Calculations on trigonal CrTiNbN₃ (No. 156) with PET-OMat-S (machine-learned potential) yield a wavenumber of the lowest-lying optical phonon at the Brillouin zone centre (negative if imaginary) of 115.3 cm⁻¹.
With SevenNet-0 (machine-learned potential), we obtain for orthorhombic Pd₂NiCd (No. 25) a wavenumber of the lowest-lying optical phonon at the Brillouin zone centre (negative if imaginary) of 69.67 cm⁻¹.
With DFT (PBE), we obtain for orthorhombic AlTaO₄ (No. 65) (+3.6% shear, axes [100] and [001]) a wavenumber of the lowest-lying optical phonon at the Brillouin zone centre (negative if imaginary) of 92.84 cm⁻¹.
With PET-OMat-S (machine-learned potential), we obtain for a two-dimensional (2D) nanosheet of TiNBr a wavenumber of the lowest-lying optical phonon at the Brillouin zone centre (negative if imaginary) of 60.44 cm⁻¹.
In the lab, MgS (B1, Fm-3m) shows a refractive index of 2.271 (at 589 nm). In the lab, MgS (rock-salt, Fm-3m) shows an electronic permittivity of 5.11. Calculations on MgS (P63mc) with r2SCAN meta-GGA yield a wavenumber of the lowest-lying optical phonon at the Brillouin zone centre (negative if imaginary) of 65.42 cm⁻¹, an ε∞ (isotropic average) of 3.760, a long-wavelength refractive index n∞ averaged over polarisation directions of 1.939 and a linear birefringence (e-ray index minus o-ray index) of 0.011.
Calculations on TiRu3Al6 (Amm2) with PET-MAD-S 1.6 (machine-learned potential) yield a wavenumber of the lowest-lying optical phonon at the Brillouin zone centre (negative if imaginary) of -86.31 cm⁻¹.
Calculations on TaTi2RuO8 (Pmmm) with PET-OMat-S (machine-learned potential) yield a wavenumber of the lowest-lying optical phonon at the Brillouin zone centre (negative if imaginary) of -179.1 cm⁻¹.
Calculations on In3Ga (Cmmm) (at 4 GPa) with r2SCAN meta-GGA yield a wavenumber of the lowest-lying optical phonon at the Brillouin zone centre (negative if imaginary) of 25.61 cm⁻¹.